Simulation summary

Crystal	Symmetry	System	Method	Remark	Result
CaAl2Si2-type BaCd2As2	P-3m1	self-trapped hole	r2SCAN+rVV10	no self-trapped carrier was found	trapping energy E_trap 0.00 eV
KErO₂ (potassium erbium oxide)	R3̄m, no. 166	self-trapped electron polaron	r²SCAN	no self-trapped carrier was found	trapping energy E_trap 0.00 eV
K₂Te₃ (potassium tritelluride)	Pnma, no. 62	self-trapped electron polaron	r2SCAN+rVV10	no self-trapped carrier was found	trapping energy E_trap 0.00 eV
BaSnF₆ (barium hexafluorostannate)	R3̄, no. 148	self-trapped electron polaron	r²SCAN	-	trapping energy E_trap 1.26 eV; energy level below the conduction band minimum 3.47 eV; strain energy of the distorted lattice 2.21 eV; activation energy for hopping 0.70 eV
Cd1 Cu2 Ge1 S3 Te1	Cm, no. 8	hole trapped by its own lattice distortion	r²SCAN	no self-trapped carrier was found	trapping energy E_trap 0.00 eV
MgZn₇Se₈ (magnesium zinc selenide)	F4̄3m, no. 216	self-trapped electron polaron	r²SCAN	no self-trapped carrier was found	trapping energy E_trap 0.00 eV
Ge1 O6 Sr1 Te1	P312, no. 149	self-trapped electron polaron	r²SCAN	-	trapping energy E_trap 0.45 eV; energy level below the conduction band minimum 1.97 eV; strain energy of the distorted lattice 1.52 eV; activation energy for hopping 0.44 eV
pseudowollastonite-type barium germanate	C2/c, no. 15	hole trapped by its own lattice distortion	r²SCAN	-	trapping energy E_trap 0.85 eV; trap level above the valence band edge 2.07 eV; strain energy of the distorted lattice 1.22 eV; activation energy for hopping 0.35 eV